DFT-HSE06 predicts that PtCu2Y2Sr2BaO10 (No. 8) has a phonon mean-free-path at a normalised accumulated thermal conductivity of 0.5 at room temperature (Peierls–Boltzmann equation, HSE06) of 9.5 nm, a 4-phonon scattering normalised by total scattering for heat-transporting modes at room temperature (phonon Boltzmann equation, HSE06 hybrid DFT) of 13.0 % and a bulk-normalised phonon thermal conductivity κ_ph/κ_ph,bulk at grain size d = 50 nm and T = 300 K (HSE06) of 77.4 %.

HSE06, of the electrons alone, at long wavelengths predicts that CuBS2 (No. 122) has a double refraction of 0.051 and a refraction index of 2.611.

DFT-r2SCAN gives LiHf3N4 (I4/mmm) a volume per atom of 11 A^3/atom.

Boltzmann equation in r2SCAN gives AlGd3O6 (No. 36) (remark: without scattering by spins) a κ_L,max/κ_L,min at room temperature (r2SCAN, BTE) of 1.64, a lattice thermal conductivity along the least conductive direction at room temperature (BTE, r2SCAN) of 3.63 W m⁻¹ K⁻¹ and a Tr(κ_L)/3 (r2SCAN, T = 300 K) of 4.74 W m⁻¹ K⁻¹.